Simulation summary

amorphous Al60Hf28Si12 oxynitride with 44% N; r2SCAN+rVV10 (remark: a learned potential made the glass); specific heat capacity in the harmonic approximation at 100 K: 0.144 J g⁻¹ K⁻¹; specific heat capacity in the harmonic approximation at 150 K: 0.237 J g⁻¹ K⁻¹; specific heat capacity in the harmonic approximation at 200 K: 0.318 J g⁻¹ K⁻¹; specific heat capacity in the harmonic approximation at 250 K: 0.385 J g⁻¹ K⁻¹; specific heat capacity in the harmonic approximation at 300 K: 0.438 J g⁻¹ K⁻¹; specific heat capacity in the harmonic approximation at 400 K: 0.511 J g⁻¹ K⁻¹
a-Ge5Se14Te81; r2SCAN+rVV10 (remark: a learned potential made the glass); specific heat capacity in the harmonic approximation at 500 K: 0.209 J g⁻¹ K⁻¹; specific heat capacity in the harmonic approximation at 600 K: 0.210 J g⁻¹ K⁻¹
a-Ge24S50Te26; r2SCAN+rVV10 (remark: a learned potential made the glass); specific heat capacity in the harmonic approximation at 100 K: 0.220 J g⁻¹ K⁻¹; specific heat capacity in the harmonic approximation at 150 K: 0.274 J g⁻¹ K⁻¹; specific heat capacity in the harmonic approximation at 200 K: 0.307 J g⁻¹ K⁻¹; specific heat capacity in the harmonic approximation at 250 K: 0.327 J g⁻¹ K⁻¹; specific heat capacity in the harmonic approximation at 300 K: 0.339 J g⁻¹ K⁻¹; specific heat capacity in the harmonic approximation at 400 K: 0.354 J g⁻¹ K⁻¹
amorphous Sb42Se58; r2SCAN+rVV10 (remark: a learned potential made the glass); specific heat capacity in the harmonic approximation at 500 K: 0.254 J g⁻¹ K⁻¹; specific heat capacity in the harmonic approximation at 600 K: 0.255 J g⁻¹ K⁻¹
a-B0.42Si0.29H0.16N0.13 (2.162 g/cm3); r2SCAN+rVV10 (remark: a learned potential made the glass); specific heat capacity in the harmonic approximation at 100 K: 0.244 J g⁻¹ K⁻¹; specific heat capacity in the harmonic approximation at 150 K: 0.437 J g⁻¹ K⁻¹; specific heat capacity in the harmonic approximation at 200 K: 0.620 J g⁻¹ K⁻¹; specific heat capacity in the harmonic approximation at 250 K: 0.781 J g⁻¹ K⁻¹; specific heat capacity in the harmonic approximation at 300 K: 0.917 J g⁻¹ K⁻¹; specific heat capacity in the harmonic approximation at 400 K: 1.12 J g⁻¹ K⁻¹
a-B5C95 (3.021 g/cm3); r2SCAN+rVV10 (remark: a learned potential made the glass); specific heat capacity in the harmonic approximation at 500 K: 1.25 J g⁻¹ K⁻¹; specific heat capacity in the harmonic approximation at 600 K: 1.43 J g⁻¹ K⁻¹
a-Si0.77Y0.18Ca0.05OxNy (N/(N+O) = 0.43); r2SCAN+rVV10 (remark: a learned potential made the glass); specific heat capacity in the harmonic approximation at 100 K: 0.209 J g⁻¹ K⁻¹; specific heat capacity in the harmonic approximation at 150 K: 0.338 J g⁻¹ K⁻¹; specific heat capacity in the harmonic approximation at 200 K: 0.449 J g⁻¹ K⁻¹; specific heat capacity in the harmonic approximation at 250 K: 0.541 J g⁻¹ K⁻¹; specific heat capacity in the harmonic approximation at 300 K: 0.618 J g⁻¹ K⁻¹; specific heat capacity in the harmonic approximation at 400 K: 0.732 J g⁻¹ K⁻¹
amorphous W53B37N5Ta5; r²SCAN (remark: a learned potential made the glass); specific heat capacity in the harmonic approximation at 100 K: 0.0980 J g⁻¹ K⁻¹; specific heat capacity in the harmonic approximation at 150 K: 0.128 J g⁻¹ K⁻¹; specific heat capacity in the harmonic approximation at 200 K: 0.151 J g⁻¹ K⁻¹; specific heat capacity in the harmonic approximation at 250 K: 0.167 J g⁻¹ K⁻¹; specific heat capacity in the harmonic approximation at 300 K: 0.179 J g⁻¹ K⁻¹; specific heat capacity in the harmonic approximation at 400 K: 0.195 J g⁻¹ K⁻¹
amorphous Sn69W16Zn15 oxide; r2SCAN+rVV10 (remark: a learned potential made the glass); specific heat capacity in the harmonic approximation at 500 K: 0.434 J g⁻¹ K⁻¹; specific heat capacity in the harmonic approximation at 600 K: 0.449 J g⁻¹ K⁻¹
a-Si0.65Na0.3B0.05O1.525; r2SCAN+rVV10 (remark: a learned potential made the glass); specific heat capacity in the harmonic approximation at 100 K: 0.326 J g⁻¹ K⁻¹; specific heat capacity in the harmonic approximation at 150 K: 0.485 J g⁻¹ K⁻¹; specific heat capacity in the harmonic approximation at 200 K: 0.611 J g⁻¹ K⁻¹; specific heat capacity in the harmonic approximation at 250 K: 0.714 J g⁻¹ K⁻¹; specific heat capacity in the harmonic approximation at 300 K: 0.799 J g⁻¹ K⁻¹; specific heat capacity in the harmonic approximation at 400 K: 0.927 J g⁻¹ K⁻¹
B26Fe62Mo12 metallic glass; r²SCAN (remark: a learned potential made the glass); specific heat capacity in the harmonic approximation at 100 K: 0.212 J g⁻¹ K⁻¹; specific heat capacity in the harmonic approximation at 150 K: 0.305 J g⁻¹ K⁻¹; specific heat capacity in the harmonic approximation at 200 K: 0.363 J g⁻¹ K⁻¹; specific heat capacity in the harmonic approximation at 250 K: 0.402 J g⁻¹ K⁻¹; specific heat capacity in the harmonic approximation at 300 K: 0.428 J g⁻¹ K⁻¹; specific heat capacity in the harmonic approximation at 400 K: 0.459 J g⁻¹ K⁻¹
a-Ge26Se35Te39; r2SCAN+rVV10 (remark: a learned potential made the glass); specific heat capacity in the harmonic approximation at 100 K: 0.191 J g⁻¹ K⁻¹; specific heat capacity in the harmonic approximation at 150 K: 0.221 J g⁻¹ K⁻¹; specific heat capacity in the harmonic approximation at 200 K: 0.236 J g⁻¹ K⁻¹; specific heat capacity in the harmonic approximation at 250 K: 0.243 J g⁻¹ K⁻¹; specific heat capacity in the harmonic approximation at 300 K: 0.248 J g⁻¹ K⁻¹; specific heat capacity in the harmonic approximation at 400 K: 0.253 J g⁻¹ K⁻¹
B26Co23Fe51 metallic glass; r²SCAN (remark: a learned potential made the glass); specific heat capacity in the harmonic approximation at 100 K: 0.225 J g⁻¹ K⁻¹; specific heat capacity in the harmonic approximation at 150 K: 0.329 J g⁻¹ K⁻¹; specific heat capacity in the harmonic approximation at 200 K: 0.394 J g⁻¹ K⁻¹; specific heat capacity in the harmonic approximation at 250 K: 0.436 J g⁻¹ K⁻¹; specific heat capacity in the harmonic approximation at 300 K: 0.465 J g⁻¹ K⁻¹; specific heat capacity in the harmonic approximation at 400 K: 0.499 J g⁻¹ K⁻¹
a-C0.61Si0.28H0.06N0.05 (2.060 g/cm3); r2SCAN+rVV10 (remark: a learned potential made the glass); specific heat capacity in the harmonic approximation at 100 K: 0.209 J g⁻¹ K⁻¹; specific heat capacity in the harmonic approximation at 150 K: 0.381 J g⁻¹ K⁻¹; specific heat capacity in the harmonic approximation at 200 K: 0.541 J g⁻¹ K⁻¹; specific heat capacity in the harmonic approximation at 250 K: 0.682 J g⁻¹ K⁻¹; specific heat capacity in the harmonic approximation at 300 K: 0.802 J g⁻¹ K⁻¹; specific heat capacity in the harmonic approximation at 400 K: 0.990 J g⁻¹ K⁻¹
a-Si0.66Al0.26Ba0.08OxNy (N/(N+O) = 0.34); r2SCAN+rVV10 (remark: a learned potential made the glass); specific heat capacity in the harmonic approximation at 100 K: 0.211 J g⁻¹ K⁻¹; specific heat capacity in the harmonic approximation at 150 K: 0.344 J g⁻¹ K⁻¹; specific heat capacity in the harmonic approximation at 200 K: 0.461 J g⁻¹ K⁻¹; specific heat capacity in the harmonic approximation at 250 K: 0.559 J g⁻¹ K⁻¹; specific heat capacity in the harmonic approximation at 300 K: 0.641 J g⁻¹ K⁻¹; specific heat capacity in the harmonic approximation at 400 K: 0.763 J g⁻¹ K⁻¹
Co6Fe17Ni59P18 metallic glass; r²SCAN (remark: a learned potential made the glass); specific heat capacity in the harmonic approximation at 500 K: 0.452 J g⁻¹ K⁻¹; specific heat capacity in the harmonic approximation at 600 K: 0.457 J g⁻¹ K⁻¹
a-Si0.61Ca0.39OxNy (N/(N+O) = 0.45); r2SCAN+rVV10 (remark: a learned potential made the glass); specific heat capacity in the harmonic approximation at 500 K: 0.902 J g⁻¹ K⁻¹; specific heat capacity in the harmonic approximation at 600 K: 0.951 J g⁻¹ K⁻¹
amorphous Sn75W15In10 oxide; r2SCAN+rVV10 (remark: a learned potential made the glass); specific heat capacity in the harmonic approximation at 100 K: 0.151 J g⁻¹ K⁻¹; specific heat capacity in the harmonic approximation at 150 K: 0.224 J g⁻¹ K⁻¹; specific heat capacity in the harmonic approximation at 200 K: 0.281 J g⁻¹ K⁻¹; specific heat capacity in the harmonic approximation at 250 K: 0.325 J g⁻¹ K⁻¹; specific heat capacity in the harmonic approximation at 300 K: 0.357 J g⁻¹ K⁻¹; specific heat capacity in the harmonic approximation at 400 K: 0.399 J g⁻¹ K⁻¹
a-Ge30Sb16Se6Te48; r2SCAN+rVV10 (remark: a learned potential made the glass); specific heat capacity in the harmonic approximation at 100 K: 0.186 J g⁻¹ K⁻¹; specific heat capacity in the harmonic approximation at 150 K: 0.209 J g⁻¹ K⁻¹; specific heat capacity in the harmonic approximation at 200 K: 0.218 J g⁻¹ K⁻¹; specific heat capacity in the harmonic approximation at 250 K: 0.223 J g⁻¹ K⁻¹; specific heat capacity in the harmonic approximation at 300 K: 0.226 J g⁻¹ K⁻¹; specific heat capacity in the harmonic approximation at 400 K: 0.229 J g⁻¹ K⁻¹
a-Hf0.58Al0.42O1.79; r2SCAN+rVV10 (remark: a learned potential made the glass); specific heat capacity in the harmonic approximation at 500 K: 0.423 J g⁻¹ K⁻¹; specific heat capacity in the harmonic approximation at 600 K: 0.440 J g⁻¹ K⁻¹
a-Ga0.52Ge0.28Si0.2O1.74; r2SCAN+rVV10 (remark: a learned potential made the glass); specific heat capacity in the harmonic approximation at 100 K: 0.217 J g⁻¹ K⁻¹; specific heat capacity in the harmonic approximation at 150 K: 0.323 J g⁻¹ K⁻¹; specific heat capacity in the harmonic approximation at 200 K: 0.407 J g⁻¹ K⁻¹; specific heat capacity in the harmonic approximation at 250 K: 0.474 J g⁻¹ K⁻¹; specific heat capacity in the harmonic approximation at 300 K: 0.527 J g⁻¹ K⁻¹; specific heat capacity in the harmonic approximation at 400 K: 0.600 J g⁻¹ K⁻¹
a-Zn0.52Al0.25Ge0.15In0.08O1.315; r2SCAN+rVV10 (remark: a learned potential made the glass); specific heat capacity in the harmonic approximation at 100 K: 0.227 J g⁻¹ K⁻¹; specific heat capacity in the harmonic approximation at 150 K: 0.331 J g⁻¹ K⁻¹; specific heat capacity in the harmonic approximation at 200 K: 0.413 J g⁻¹ K⁻¹; specific heat capacity in the harmonic approximation at 250 K: 0.475 J g⁻¹ K⁻¹; specific heat capacity in the harmonic approximation at 300 K: 0.523 J g⁻¹ K⁻¹; specific heat capacity in the harmonic approximation at 400 K: 0.586 J g⁻¹ K⁻¹
Co82P18 metallic glass; r²SCAN (remark: a learned potential made the glass); specific heat capacity in the harmonic approximation at 100 K: 0.236 J g⁻¹ K⁻¹; specific heat capacity in the harmonic approximation at 150 K: 0.326 J g⁻¹ K⁻¹; specific heat capacity in the harmonic approximation at 200 K: 0.374 J g⁻¹ K⁻¹; specific heat capacity in the harmonic approximation at 250 K: 0.402 J g⁻¹ K⁻¹; specific heat capacity in the harmonic approximation at 300 K: 0.419 J g⁻¹ K⁻¹; specific heat capacity in the harmonic approximation at 400 K: 0.437 J g⁻¹ K⁻¹
a-N39Pd5W56; r²SCAN (remark: a learned potential made the glass); specific heat capacity in the harmonic approximation at 500 K: 0.201 J g⁻¹ K⁻¹; specific heat capacity in the harmonic approximation at 600 K: 0.206 J g⁻¹ K⁻¹
Ta0.8Ni0.2 metallic glass; r²SCAN (remark: a learned potential made the glass; some cells are partly ordered); specific heat capacity in the harmonic approximation at 100 K: 0.116 J g⁻¹ K⁻¹; specific heat capacity in the harmonic approximation at 150 K: 0.137 J g⁻¹ K⁻¹; specific heat capacity in the harmonic approximation at 200 K: 0.146 J g⁻¹ K⁻¹; specific heat capacity in the harmonic approximation at 250 K: 0.150 J g⁻¹ K⁻¹; specific heat capacity in the harmonic approximation at 300 K: 0.153 J g⁻¹ K⁻¹; specific heat capacity in the harmonic approximation at 400 K: 0.156 J g⁻¹ K⁻¹
amorphous Bi34Ti7Te59 oxide; r2SCAN+rVV10 (remark: a learned potential made the glass); specific heat capacity in the harmonic approximation at 500 K: 0.360 J g⁻¹ K⁻¹; specific heat capacity in the harmonic approximation at 600 K: 0.369 J g⁻¹ K⁻¹
B16Fe68Mo2Ni12Si2 metallic glass; r²SCAN (remark: a learned potential made the glass); specific heat capacity in the harmonic approximation at 100 K: 0.233 J g⁻¹ K⁻¹; specific heat capacity in the harmonic approximation at 150 K: 0.329 J g⁻¹ K⁻¹; specific heat capacity in the harmonic approximation at 200 K: 0.385 J g⁻¹ K⁻¹; specific heat capacity in the harmonic approximation at 250 K: 0.420 J g⁻¹ K⁻¹; specific heat capacity in the harmonic approximation at 300 K: 0.442 J g⁻¹ K⁻¹; specific heat capacity in the harmonic approximation at 400 K: 0.467 J g⁻¹ K⁻¹
amorphous As14Te54S32; r2SCAN+rVV10 (remark: a learned potential made the glass); specific heat capacity in the harmonic approximation at 100 K: 0.201 J g⁻¹ K⁻¹; specific heat capacity in the harmonic approximation at 150 K: 0.232 J g⁻¹ K⁻¹; specific heat capacity in the harmonic approximation at 200 K: 0.249 J g⁻¹ K⁻¹; specific heat capacity in the harmonic approximation at 250 K: 0.258 J g⁻¹ K⁻¹; specific heat capacity in the harmonic approximation at 300 K: 0.264 J g⁻¹ K⁻¹; specific heat capacity in the harmonic approximation at 400 K: 0.270 J g⁻¹ K⁻¹
Co68Ta20W12 metallic glass; r²SCAN (remark: a learned potential made the glass; some cells are partly ordered); specific heat capacity in the harmonic approximation at 100 K: 0.155 J g⁻¹ K⁻¹; specific heat capacity in the harmonic approximation at 150 K: 0.199 J g⁻¹ K⁻¹; specific heat capacity in the harmonic approximation at 200 K: 0.220 J g⁻¹ K⁻¹; specific heat capacity in the harmonic approximation at 250 K: 0.231 J g⁻¹ K⁻¹; specific heat capacity in the harmonic approximation at 300 K: 0.237 J g⁻¹ K⁻¹; specific heat capacity in the harmonic approximation at 400 K: 0.244 J g⁻¹ K⁻¹
a-Ge28Sb16Se27Te29; r2SCAN+rVV10 (remark: a learned potential made the glass); specific heat capacity in the harmonic approximation at 500 K: 0.251 J g⁻¹ K⁻¹; specific heat capacity in the harmonic approximation at 600 K: 0.252 J g⁻¹ K⁻¹
a-Ag16S58Si26; r2SCAN+rVV10 (remark: a learned potential made the glass); specific heat capacity in the harmonic approximation at 500 K: 0.542 J g⁻¹ K⁻¹; specific heat capacity in the harmonic approximation at 600 K: 0.552 J g⁻¹ K⁻¹
a-Sn0.72Ga0.28O1.86; r2SCAN+rVV10 (remark: a learned potential made the glass); specific heat capacity in the harmonic approximation at 500 K: 0.470 J g⁻¹ K⁻¹; specific heat capacity in the harmonic approximation at 600 K: 0.487 J g⁻¹ K⁻¹